First-principles data

crystal & space group & system & functional & remark & result \\
\hline
a-SiO$_{2}$ at a surface coverage of 4.1 OH/nm² & - & reaction O-H* + Si3H8 → O-SiH2(SiH3)* + SiH4 (first ligand exchange), calculated in a cell of 1.45 square nanometers & HSE06-D3(BJ)//r²SCAN+rVV10 & r2SCAN+rVV10 missed its lab check on barriers; one patch of a glass that a learned potential made & activation barrier (from the adsorbed state) 1.94 eV; transition-state energy (relative to the separated reactants) 1.09 eV; reverse barrier (from the adsorbed products) 2.40 eV; overall barrier (largest rise from any state to a later one, desorption included) 1.94 eV \\
solid Ti(C12H28N2Si2)2 (C12H28N2Si2 has SMILES C[Si](C)(C)[N-]C1CCCCC1[N-][Si](C)(C)C) & - & molecular crystal, P31, Z = 3 (primitive cell), model packing from the Zr analogue, not an observed structure & rev-vdW-DF2 & - & density 1.118 g/cm³; lattice constant a 10.241 Å; lattice constant c 27.514 Å \\
HfZrO4 & Pc & Al on Zr's site next to Y on Hf's site, polar orthorhombic phase, Hf and Zr in alternate (001) planes, charge 0 & r²SCAN & - & Bader charge of O (one atom 1.3 Å from the defect's centre) -1.45 e; Bader charge of O (one atom 1.4 Å from the defect's centre) -0.82 e; Bader charge of O (one atom 2.0 Å from the defect's centre) -0.79 e; Bader charge of O (one atom 2.7 Å from the defect's centre, the lower in value of 2 sorts there) -1.42 e; Bader charge of O (mean over 2 atoms 2.7 Å from the defect's centre, the higher in value of 2 sorts there) -1.33 e; Bader charge of O (one atom 3.0 Å from the defect's centre) -1.36 e \\
amorphous As2Se3 & - & reaction Se-Se + HF → Se-F + H-Se of one molecule with one Se-Se bond, lowest found in a search over such bonds & rev-vdW-DF2 on r²SCAN+rVV10 geometries & barely checked against measurements; a learned potential made the glass; probably about 0.2 eV too low, to judge by coupled cluster on molecules; the attacked bond doesn't fully break; a higher saddle may lie on the way & transition-state energy (relative to the free gas and the empty glass) 1.24 eV \\
SiH$_{3}$Cl* → SiH$_{2}$Cl* + H* on I-precovered, Si-terminated TaSi$_{2}$(10-12) (6.5 I/nm²) & - & 1.53 nm² of surface per periodic cell & harmonic transition-state theory on r²SCAN+rVV10//rev-vdW-DF2 & the same calculation in rev-vdW-DF2 missed its lab check on clean surfaces' barriers; the barrier may be far too high, as the path may not begin at the reactant's lowest pose; the surface itself rearranges; the layer rearranges into a higher form than its reference, and a lower one may exist; the search may have missed a lower arrangement of the layer; getting through the layer probably has a higher barrier & log10 of the reaction probability per collision from the gas (300 °C, if the layer doesn't block it) -10.4 \\
unsupported (111) nanosheet comprising 6 cationic layers of orthorhombic Pca21-HfO$_{2}$ & - & polarization along c, 1 OH⁻ adsorbed on the positive surface and 1 H⁺ on the negative surface per 45 Å² cell & LDA on r²SCAN+rVV10 geometries & not checked against measurements; sensitive to the arrangement of H & vacuum level at the polarization's positive face minus that at its negative face 0.50 eV \\
molybdenum (Mo) & Im-3m, cubic & Ti randomly substituted for Mo, 6.0 for every 100 atomic sites of the perfect crystal & r²SCAN on PBEsol geometries & - & density of states at the Fermi level 0.50 states/(eV atom) \\
TaN & P-62m & K migration by the vacancy mechanism, on Ta's site, paired with a vacancy of Ta & r²SCAN & - & Bader charge of K (at the transition state) 0.58 e; magnetic moment of K (at the transition state) 0 μB; relaxation volume (at the transition state) 7.6 Å³; shortest K-N distance (at the transition state) 2.33 Å; shortest K-Ta distance (at the transition state) 2.91 Å \\